RPBE on r2SCAN geometries predicts that K diffusion via vacancies in hexagonal MoC in No. 187 (occupying the Mo lattice site, associated with a missing Mo atom) (remark: the same calculation in r2SCAN missed its lab check) has an activation energy of diffusion at a fixed vacancy concentration of 1.31 eV.
rev-vdW-DF2 gives the reaction cyclo[CH(SiH3)CHCHCHCH]* → (Cp)* + SiH3* on Si-terminated Mo5Si3(110) (remark: not checked against measurements) a ΔE_rxn (species adsorbed separately) of -0.35 eV.
RPBE on r2SCAN geometries predicts that one impact of a neutral 25 eV Ar atom on clean Cu(111) dosed with 9.1 Cl atoms per nm² (normally incident, aim offset 0.1 Å from the highest Cu atom, line passing Cl (1.6 Å above the top) at 1.83 Å and Cl (1.6 Å above the top) at 1.97 Å, slab 0 K, at peak projectile force) (remark: not checked against measurements; one trajectory, not a mean) has a system potential energy measured from that of the unperturbed target and the free projectile of 12.97 eV.
DFT-r2SCAN gives heavily Cd-doped 4H-SiC (P6_3mc) with 2.78% substitution on the C sublattice (1.3×10²¹ cm⁻³) (r2SCAN cell dimensions of the dopant-free crystal, periodic neutral dopants, h site 4-fold coordinated by Si, local point group 3m, spin-orbit effects excluded) (remark: not checked against measurements; another form is close in energy, and other methods may prefer it) a theoretical band centre of the second-lowest impurity band in the band gap above the VBM of 1.96 eV, a theoretical bottom of the second impurity band from the bottom of the gap, referenced to the valence band maximum of 1.66 eV, a theoretical top of the next-to-lowest impurity band within the gap, referenced to the VBM of 2.63 eV, a filling of the second-lowest impurity band in the gap of 80 %, a percentage of the second-lowest gap impurity band residing on the Cd atom of 29 % and a Cd neighbor projection of the second-lowest in-gap impurity band of 30 %.
DD-PBE0 on HSE06 geometries gives a complex of substitutional F on the C site and substitutional Al on the Si site in 4H-SiC in No. 186 (4H polytype, charge +1, spin 1/2, on the hexagonal site of Si and the quasi-cubic site of C, about Cs symmetry, nucleus: Si with 4 C at 1.84 to 1.90 Å, 3.15 Å from the atom with the most spin) (remark: this charge is never the stable one) a local spin population from Voronoi analysis of 0.019 electrons.
rev-vdW-DF2 gives a WSe2/MoSe2/WSe2 trilayer with AbA BcB AbA stacking (bottom to top) (registry given bottom first, anions in caps, strained to a shared lattice constant a) (remark: not checked against measurements; sensitive to the choice of valence shells) an interlayer binding energy Eb per interface of 22.60 meV/Å^2.
optB86b-vdW on r2SCAN geometries gives Sb diffusion via vacancies in cubic NbC in No. 225 (occupying the Nb lattice site, associated with a missing Nb atom) (remark: not checked against measurements; activation energies built on it missed their lab check) a 3D migration barrier of 4.88 eV and a highest transition-state energy among the impurity hops, referenced to the ground-state impurity–vacancy complex of 2.54 eV.
DFT-r2SCAN predicts that In on Zn's site next to a vacancy of Se in zinc-blende ZnSe in F-43m (charge -1, atom: In with 3 Zn at 2.73 to 3.24 Å and 3 Se at 2.79 to 3.05 Å, part of the defect) has a net Bader charge on In in the ground state of 0.64 e.
r2SCAN molecular dynamics predicts that the recoil ejection of TiO from the surface of O-modified TiN(100) (N → 2 O, 8.4 per nm²), initially bare (one trajectory at a recoil energy of 12.57 eV, collective outward-normal kick to TiO including bridging ligands, 1 Ti-N, 3 Ti-O and 2 O-Ti surface bonds, Ti 2.55 Å below the highest atom, 0.71 nm² cell, 0 K) has a potential energy gain after 99.55 fs of 9.59 eV, a potential energy gain after 127.61 fs of 9.72 eV, a potential energy gain after 155.68 fs of 9.64 eV and a potential energy gain after 189.37 fs of 10.05 eV.
DFT-HSE06 gives an N vacancy near the interface of Si3N4 on polar GaN surfaces (N-face (000-1) GaN/a-Si3N4 interface 2, site 3.7 Å into the Si3N4, bonded to 3 Si) (remark: one site in one model; includes a wider rearrangement of the stack; not converged with the cell's size; this method missed its lab check) an E(+2/+1) − EV, with EV of amorphous Si3N4 of 0.72 eV and a thermodynamic transition level (+2/+1), energy below the conduction band minimum of amorphous Si3N4 of 3.72 eV.
DFT-r2SCAN predicts that a complex of substitutional C on the O site and substitutional C on the O site in ferroelectric orthorhombic HfO2 (charge 0, at a 4-fold site of O, C1 symmetry, local vibrational mode: the highest of 2, mainly a stretch of C-C) (remark: its lab check passed, but had no case like this) has a ¹²C→¹³C isotope shift of the harmonic frequency with both defect C atoms substituted of -53.7 cm⁻¹.
r2SCAN ΔSCF on HSE06 geometries gives a Ge atom (bonded to 3 Si at 2.40 to 2.54 Å; 2.1 Å from the defect's centre; 2.1 Å into the Si0.5Ge0.5 from the interface) at a Si vacancy (charge 0; 0.7 Å into the Si0.5Ge0.5 from the interface) in a stack of pseudomorphic Si0.5Ge0.5 on Si(001) (remark: atoms' shifts narrowly missed their lab check; one small model of the interface) a Ge 2p binding energy shift referenced to the average in the interior of defect-free Si0.5Ge0.5 of -0.25 eV.